Simulation summary

compound	space group	theory	orientationally averaged effective hole mass (harmonic average) [m0]
LaHI2	Cmcm	DFT (LDA)	1.665
Be2SnGeP4	I-4	TASK	0.251